Computed values

1. diamond cubic Si, interstitial Au atom (Au_{i}), net magnetization 1 μB (q = 0), 0 μB (q = -1), metastable geometry for q = 0: DFT-r2SCAN (remark: one charge is never the lowest (negative U); from an extrapolated curve; such values missed their lab check) relaxation energy (charge 0, from the geometry of charge -1) 0.75 eV, relaxation energy (charge -1, from the geometry of charge 0) 1.16 eV
2. B4 ZnO, K on Zn's site, net spin 1 μB at charge 0 and 0 μB at charge -1: HISS (remark: such values missed their lab check) relaxation energy (charge 0, from the geometry of charge -1) 0.90 eV, Huang Rhys factor (charge 0, from the geometry of charge -1) 33, effective phonon energy (charge 0, along the 0/-1 configuration coordinate) 23 meV, relaxation energy (charge -1, from the geometry of charge 0) 1.12 eV, Huang Rhys factor (charge -1, from the geometry of charge 0) 34, effective phonon energy (charge -1, along the 0/-1 configuration coordinate) 30 meV
3. wurtzite GaN, vacancy on the N sublattice next to substitutional In on the Ga site (VN–InGa), μ_tot(q = +2) = 1 μB, μ_tot(q = +1) = 0 μB: HISS (remark: such values missed their lab check) relaxation energy (charge +2, from the geometry of charge +1) 0.79 eV, Huang Rhys factor (charge +2, from the geometry of charge +1) 33, effective phonon energy (charge +2, along the +2/+1 configuration coordinate) 21 meV, relaxation energy (charge +1, from the geometry of charge +2) 0.92 eV, Huang Rhys factor (charge +1, from the geometry of charge +2) 34, effective phonon energy (charge +1, along the +2/+1 configuration coordinate) 24 meV
4. 4H-SiC, substitutional Cu on the Si site (CuSi), hexagonal Si site, spin moment 1 μB in charge state -2 and 0 μB in charge state -3: DD-r2SCAN (remark: such values missed their lab check) relaxation energy (charge -2, from the geometry of charge -3) 0.26 eV, Huang Rhys factor (charge -2, from the geometry of charge -3) 3.1, effective phonon energy (charge -2, along the -2/-3 configuration coordinate) 73 meV, relaxation energy (charge -3, from the geometry of charge -2) 0.26 eV, Huang Rhys factor (charge -3, from the geometry of charge -2) 3.0, effective phonon energy (charge -3, along the -2/-3 configuration coordinate) 74 meV
5. monoclinic HfO2 [P2_1/c, #14], interstitial H atom next to substitutional Sc on the Hf site (H_{i}–Sc_{Hf}), μ_tot(q = -1) = 1 μB, μ_tot(q = -2) = 0 μB: HISS (remark: one charge is never the lowest (negative U); the pair isn't bound at some charges; such values missed their lab check) relaxation energy (charge -1, from the geometry of charge -2) 1.97 eV, relaxation energy (charge -2, from the geometry of charge -1) 3.52 eV
6. beta-Si3N4, N-on-Si antisite defect (NSi), net magnetization 0 μB (q = -3), 1 μB (q = -4), metastable geometry for q = -3: DFT-HSE06 (remark: a lower electronic state was found; one charge is never the lowest (negative U); the same atoms are lower as another defect; an unsure charge correction; such values missed their lab check) relaxation energy (charge -3, from the geometry of charge -4) 1.39 eV
7. diamond-cubic Ge [Fd-3m], Au on Ge's site, net spin 1 μB at charge 0 and 0 μB at charge -1: DFT-HSE06 (remark: the spin is unsure; such values missed their lab check) relaxation energy (charge 0, from the geometry of charge -1) 0.04 eV, Huang Rhys factor (charge 0, from the geometry of charge -1) 4.9, effective phonon energy (charge 0, along the 0/-1 configuration coordinate) 9 meV, relaxation energy (charge -1, from the geometry of charge 0) 0.08 eV, Huang Rhys factor (charge -1, from the geometry of charge 0) 7.0, effective phonon energy (charge -1, along the 0/-1 configuration coordinate) 11 meV
8. InGaZnO4 [P2/m, #10], vacancy on the O sublattice next to substitutional N on the O site (VO–NO), ordered cations, at the O sites with nearest neighbours 2 Ga + 2 Zn (d_avg = 1.99 Å) and 2 Ga + 2 Zn (d_avg = 2.03 Å), spin moment 1 μB in the 0 charge state and 0 μB in the -1 charge state: HISS (remark: one charge is never the lowest (negative U); such values missed their lab check) relaxation energy (charge 0, from the geometry of charge -1) 1.32 eV, Huang Rhys factor (charge 0, from the geometry of charge -1) 57, effective phonon energy (charge 0, along the 0/-1 configuration coordinate) 20 meV, relaxation energy (charge -1, from the geometry of charge 0) 1.10 eV, Huang Rhys factor (charge -1, from the geometry of charge 0) 43, effective phonon energy (charge -1, along the 0/-1 configuration coordinate) 21 meV